First-principles data

1. a-In-Ga-Zn-O (In:Ga:Zn = 2:3:1) containing an Cl_i defect: HSE06 hybrid DFT (remark: a learned potential made the glass; not checked against measurements; a lower hop is often missed; one hop doesn't show how mobile it is) site-to-site σ of the lowest single-hop barrier, Cl moving in charge state -1 0.55 eV
2. Al(C2H5)3 on Al-terminated Al3Ti(110) with 10.0 Cl atoms per nm² preadsorbed, 1.4 nm² cell: rev-vdW-DF2 (remark: the surface itself rearranges; the layer has a lower arrangement that the search missed; may include a further rebuilding of the surface) net Bader charge of the adsorbate 0.02 e, adsorption-induced work function change 0.18 eV, highest-frequency harmonic mode of the adsorbate 2986 cm^-1
3. 2H-MoTe2 (P63/mmc) with Nb on 2% of the Mo sites (2.6×10²⁰ cm⁻³), bulk layered crystal, periodic array of neutral dopants, at the undoped r2SCAN+rVV10 lattice, no spin-orbit coupling: r2SCAN on r2SCAN+rVV10 geometries (remark: the same calculation in HSE06 missed its lab check) calculated hole-induced band gap change in the pristine host (jellium model, equal carrier density) 0.003 eV
4. the gas-phase dissociation BMe2(hfac) → BMe(hfac) + CH3, hfac: hexafluoroacetylacetonato: ωB97M-V//ωB97X-D3(BJ) (remark: not checked against measurements) bond dissociation energy (BDE) at 0 K 1.68 eV
5. surface reaction Si3H8* → SiH3SiH2SiH2* + H* on NiSi (111), Ni/Si-terminated, carrying 1.9 Cp per nm² beforehand, 1.54 nm² cell: RPBE//rev-vdW-DF2 (remark: getting through the layer probably has a higher barrier) Ea,rev (from separately adsorbed products) 1.52 eV, transition-state energy referenced to the vapour-phase reactant 0.62 eV
6. gaseous AlCl(NMe2), name: chloro(dimethylamido)aluminium: binary-encounter-Bethe (BEB) theory on G0W0 levels//ωB97X-D3(BJ) (remark: not checked against measurements) total electron-impact ionization cross section Q_ion(10 eV) 0.393 Å², total electron-impact ionization cross section Q_ion(12 eV) 1.01 Å², total electron-impact ionization cross section Q_ion(15 eV) 2.83 Å², total electron-impact ionization cross section Q_ion(20 eV) 6.38 Å², total electron-impact ionization cross section Q_ion(30 eV) 11.1 Å², total electron-impact ionization cross section Q_ion(50 eV) 14.7 Å²
7. nitrogen on the oxygen site near the interface of a-Al2O3 on a-InGaZnO4, 6.6 Å into the amorphous InGaZnO4 from interface 2, at a site bonded to 2 Ga + 1 In + 1 Zn: HISS (remark: one site in one model; includes a wider rearrangement of the stack; not converged with the cell's size; its depth differs with its charge; the same calculation in HSE06 missed its lab check) defect effective U parameter centered on charge state 0 -1.15 eV
8. In-Ga-Zn oxide (amorphous, 1:3:6 metal atomic ratio), In atom (bonded to 5 O; to 6 O without the defect; 2.45 Å from the defect) at an O vacancy (charge 0; the missing O was bonded to 3 In and 1 Zn; nearest metals In at 2.0 Å, Zn at 2.4 Å, In at 2.5 Å, In at 2.5 Å and In at 3.0 Å): LAK on r2SCAN geometries (remark: such values missed their lab check, which had only other elements; a learned potential made the glass; it may ionize in a larger cell) indium-115 quadrupolar coupling C_Q -192 MHz
9. gas-phase ion-pair formation e⁻ + Hf(GeH3)(NMe2)3 → Hf(NMe2)3⁺ + GeH3⁻ + e⁻: PBE0-D3(BJ)//ωB97X-D3(BJ) (remark: not checked against measurements) Eth (thermochemical, 0 K) 6.78 eV
10. bare Ge(100), with buckled dimers (p(2×2)), etch step CF4(g) → CF3 (on 1 Ge) + F (on 1 Ge) (CF4 breaking its C-F bond), 1.28 nm² cell: r2SCAN+rVV10 (remark: not checked against measurements) reaction energy of the same dissociation from separated reactants to the lowest-energy product found (bonding may differ from the equation) -1.63 eV
11. 4H-SiC, Al-on-C substitution, on the quasi-cubic site of C, net spin 2 μB at charge +3 and 1 μB at charge +2: HISS + one-dimensional multiphonon theory with HSE06 coupling (remark: the spin is unsure; the same atoms are lower as another defect; the repulsion is overstated; such values missed their lab check badly, and real capture can be far faster) hole-capture cross section of the +2 charge state at 300 K, direct multiphonon process 4.3e-20 cm²
12. aqueous cleavage of the Si-N bond of Si(OPO(OH)2)(OH)2-NHSiH3 (a cluster model of nitride in phosphoric acid) by water (helped by NH3), 3 further explicit waters, etchant at 1 mol/L, associative path: ωB97M-V/C-PCM//B3LYP-D4 (remark: this method missed its lab check; the change with temperature is unreliable; ωB97M-V's Si-N barriers are far below those from measured etch rates) log10 of the Eyring rate constant per bond (s⁻¹) at 80 °C and 1 M etchant 3.5
13. Si2N2O (space group Cmc21), P on Si's site next to interstitial H, in its lowest form at each charge: DD-r2SCAN (remark: not checked against measurements) V_rel (q = 0) -2.5 Å3, strain derivative of the formation energy in charge state 0 under tensile biaxial strain in the (001) plane 17 meV/%, slope of defect formation energy vs. axial tensile strain, uniaxial stress in the [100] direction, q = 0 -30 meV/%
14. amorphous SiO2 surface with 4.1 fluorine atoms per square nanometer, etch step (*O)SiF3 + ClF3(g) → *OClF2 + SiF4(g) (ClF3 breaking the last Si-O back bond; once the site has reacted with 2 HF), at the Si that starts bonded to F at 1.56, F at 1.57, F at 1.57 and O at 1.60 Å, whose 1.60 Å bond breaks, 1.45 nm² cell: HSE06-D3(BJ)//r2SCAN+rVV10 with a ωB97M-V cluster correction (remark: not checked against measurements; one patch of a glass that a learned potential made; one site of one small amorphous model; the surface is metastable, as it has a lower form) adsorption energy E_ads before reaction (negative = exothermic) -0.33 eV, ΔE (separated reactants → separated products) 0.52 eV, energy of reaction from infinitely separated reactants to surface-bound products prior to desorption 0.14 eV
15. Pt(111) with a quarter monolayer of O adsorbed at fcc hollows in a (2×2) pattern, C atom (in C5H4N; bonded to H and 2 C; 3.1 Å above the adsorbate-free surface's top heavy atom; one of 2 alike) of reacted pyridine (split into C5H4N (on O and Pt) and H (on Pt)), coverage 0.94 per nm²: r2SCAN ΔSCF on r2SCAN+rVV10 geometries (remark: not checked against measurements; other products may be lower) core-level C 1s binding-energy shift (relative to C bonded to H and 2 C in gaseous pyridine, the lower in binding energy of 2 such, after adding the adsorbate-free surface's work function) -0.99 eV, initial-state part of the C 1s shift (relative to C bonded to H and 2 C in gaseous pyridine, the lower in binding energy of 2 such, after adding the adsorbate-free surface's work function) 1.01 eV, final-state (screening) part of the C 1s shift (relative to C bonded to H and 2 C in gaseous pyridine, the lower in binding energy of 2 such, after adding the adsorbate-free surface's work function) -2.00 eV
16. N on O's site with added H near the interface of amorphous Al2O3 on amorphous InGa3Zn2O8, 2.5 Å into the amorphous InGa3Zn2O8 from interface 1: HSE06 hybrid DFT (remark: one site in one model; the passivant doesn't stay bonded at the defect) net spin magnetic moment in charge state +2 0.00 μ_B
17. Si(100)-(2×1), with one H on each dimer atom, etch step (*Si)2(*SiH)SiH + OH(g) → (*Si)2(*SiH)Si• + H2O(g) (OH• taking H), 1.18 nm² cell: HSE06-D3(BJ)//r2SCAN+rVV10 with a ωB97M-V cluster correction (remark: not checked against measurements) ΔE (separated reactants → separated products) -1.73 eV, energy of reaction from infinitely separated reactants to surface-bound products prior to desorption -1.94 eV, E_des of the gaseous product 0.21 eV
18. wurtzite AlN (space group No. 186), complex of a Ti-on-Al substitution and a Ga-on-Al substitution, charge 0, spin 1/2, about C1 symmetry, nucleus: Al with 4 N at 1.88 to 1.90 Å, 3.0 Å from the atom with the most spin: DD-PBE0 on HSE06 geometries Voronoi spin population of the atom 0.004 electrons
19. a-Si3N4 surface (4.3 NH2 nm⁻², 4.3 NH nm⁻²), band of the rock of NH2 bonded to Si (mixed with the wag of NH2 bonded to Hf and Si; the higher in wavenumber of 2 such; one mode per cell) at the reacting site after the step N-H* + HfCl4 → N-HfCl3* + HCl, 1.2 nm² cell: r2SCAN+rVV10 (remark: such values missed their lab check in r2SCAN+rVV10; one small patch, and a learned potential made the glass; the product may have lower forms) harmonic frequency 884 cm^-1
20. Ga2O3 (amorphous), Ga atom (bonded to 5 O; 3.01 Å from the defect) at interstitial H (charge -1; as H on metal; nearest metals Ga at 1.6 Å, Ga at 1.8 Å, Ga at 2.8 Å, Ga at 2.8 Å and Ga at 3.0 Å): r2SCAN meta-GGA (remark: such values missed their lab check; a learned potential made the glass; usually not the lowest form at this charge; includes a lasting rearrangement of the glass) ⁷¹Ga quadrupolar coupling constant C_Q -12.6 MHz, quadrupolar asymmetry 0.44
21. a shorted capacitor of wurtzite Zn0.67Mg0.33O (0001) between N-ended HfN(111) electrodes, 8 cation planes thick, ordered alloy with zigzag chains of the rarer cation, rock-salt HfN strained to fit the film, abrupt single-domain model: r2SCAN+rVV10 (remark: not checked against measurements; an electrode reconstructed; a band edge is near the Fermi level in r2SCAN+rVV10, so carriers may spill into the film) ratio of the out-of-plane polarization in the middle of the film to that of the bulk 97 %
22. Hf-O bond cleavage in the Hf(OH)3-OTi(OH)3 cluster model of doped or mixed HfO2 by HF in aqueous solution, 3 further explicit waters, etchant at 1 mol/L, an alternative to the lowest path found, a path on which the metal first binds the new group: LC-ωPBE-D3(BJ)/SMD//B3LYP-D4 (remark: this method missed its lab check; the metal has fewer neighbors than in many solids, so may react far more easily than its film; the metal may hold too few waters; ωB97M-V's barriers on metals are below measured ones; forms with a further bridge, which can be much lower, were left out) Gibbs free energy barrier at 25 °C (largest rise from the reactants or any preceding minimum) 73.6 kJ/mol
23. bare θ-TaN(0001), ending in Ta, surface Ta atom (bonded to 3 N, and to 2 O and C of the adsorbate; 0.1 Å above the adsorbate-free surface's top heavy atom) beside reacted HCOOH (split into CH2O (on Ta) and O (on Ta)), coverage 1.12 per nm²: PBEsol ΔSCF on r2SCAN+rVV10 geometries (remark: its lab check passed, but had no case like this; the surface is metastable, as it has a lower form; other products may be lower) ΔBE(Ta 4f7/2) vs. the substrate peak -0.10 eV
24. gas-phase dissociative ionization e⁻ + Rh(CO)(PMe3) → Rh(CO) + PMe3⁺ + 2 e⁻: CCSD(T)//ωB97X-D3(BJ) (remark: not checked against measurements) Eth (thermochemical, 0 K) 9.75 eV